Simulation summary

koechlinite (Bi₂MoO₆) / r2SCAN / density: 8.07 g/cm3 / E_compound − E_competing phases: -19 meV atom⁻¹ / cohesive energy of the solid: 4.77 eV atom⁻¹; vs lab value: density 8.26 g/cm³ (γ, koechlinite, pycnometry)
CuMn₂Te₃ (space group Imm2) / r2SCAN / density: 5.30 g/cm3 / E_compound − E_competing phases: 55 meV atom⁻¹ / cohesive energy of the solid: 3.24 eV atom⁻¹ / DOS(E_F): 0.35 per eV per atom
B₈CoCr (space group P2/m) / r2SCAN / ΔH_f: -0.16 eV atom⁻¹
Al₆Ca₂Cu₃Zn₈ (space group R3̄m) / r2SCAN / ΔH_f: -0.25 eV atom⁻¹
CdNaSb (space group Pnma) / HSE06 / computed E_g^dir: 0.61 eV
Sc5O6 (space group C2/m), (11-1) surface / r2SCAN / surface formation energy: 1.32 J/m2
BaO₄S (space group Pnma) / r2SCAN / density: 4.45 g/cm3 / E_compound − E_competing phases: -156 meV atom⁻¹ / cohesive energy of the solid: 5.15 eV atom⁻¹; vs lab value: density 4.5 g/cm³ (barite, pure), cohesive energy 2929 kJ/mol (298.15 K, enthalpy of atomisation at 298 K)
Al₃Ir₅ (space group P4/mmm) / r2SCAN / average volume per atom: 13.7 Å^3/atom
Cd₂I₂Te (space group R3̄m) / a fit to the RPA's screening (on r2SCAN's bands) / range-separation parameter μ: 1.17 Å⁻¹
(112)-oriented Cu₃Gd₂Mn₂Ni₅ surface (space group Cmcm) / r2SCAN / surface formation energy: 1.81 J/m2
InSbTe₄ (space group C2/m) / r2SCAN+rVV10 / compression modulus: 46 GPa
wurtzite AlN (space group P63mc), temperature: 300 / r2SCAN / phonon thermal conductivity κ_ph in the direction where it is highest, from the Boltzmann equation with r2SCAN at room temperature: 349.28 W/(m K) / mean κ_lat at room temperature with no phonon–isotope scattering (r2SCAN phonon BTE): 337.01 W/(m K) / τ_4ph⁻¹/τ_tot⁻¹ for heat-carrying modes (r2SCAN-BTE, T = 300 K): 2.0 % / thermal-conductivity-weighted median phonon mean free path at room temperature from r2SCAN BTE calculations: 272.8 nm / lattice contribution to the thermal conductivity along a at room temperature (Boltzmann transport, r2SCAN functional): 349.28 W/(m K) / b-axis κ_l at room temperature obtained by solving the BTE with the r²SCAN functional: 349.28 W/(m K); vs lab value: thermal conductivity 180 W/(m K) (wurtzite, ceramic)
HfTe (space group P6̄m2) / G0W0@r2SCAN / G0W0 electron lifetime at 2 eV: 11.9 fs / inelastic mean free path of electrons at 2 eV from one-shot GW: 6.3 nm / inelastic mean free path of electrons at 5 eV from one-shot GW: 1.0 nm / G0W0 quasiparticle lifetime of holes 2 eV below the Fermi level: 11.4 fs / hole λ_inel (2 eV, G₀W₀): 4.5 nm
Br₃Sr (space group R3̄c) / r2SCAN / max. atomic moment: 0.30 μ_B / net magnetization: 0.09 T / unsigned degree of spin polarisation at E_F: 63 % / E(lowest non-FM order) − E(FM): 6 meV per magnetic atom
Au2Zn3 (space group Cmcm) / r2SCAN+rVV10, from the Fermi surface / mean intraband plasma frequency: 7.53 eV
ThRhPd2 (space group P4/mmm) / r2SCAN+rVV10, harmonic / r2SCAN-calculated lowest optical vibrational frequency at Γ (minus sign for imaginary modes): 71 cm^-1 / r2SCAN wavenumber of the highest optical mode at Γ excluding the non-analytical term: 167 cm^-1 / lowest cell-doubling phonon frequency (r2SCAN, negative if imaginary): 43 cm^-1 / frequency of the most unstable phonon mode from r2SCAN (negative, or 0 if all modes are stable): 0 cm^-1 / maximum phonon energy ħω_max (r²SCAN): 181 cm^-1 / r²SCAN mean phonon frequency: 118 cm^-1